DFT results

With r2SCAN, we obtain for a chromium-for-hafnium substitution (Cr_{Hf}) in m-hafnium(IV) oxide (spin magnetic moments of 1 and 2 μB in charge states +1 and 0, respectively) (remark: such values missed their lab check) an effective phonon energy (charge +1, along the +1/0 configuration coordinate) of 28 meV, a relaxation energy (charge 0, from the geometry of charge +1) of 1.05 eV, a Huang Rhys factor (charge 0, from the geometry of charge +1) of 30, an effective phonon energy (charge 0, along the +1/0 configuration coordinate) of 29 meV and an emission width at 0 K (electron capture at charge +1) of 0.52 eV.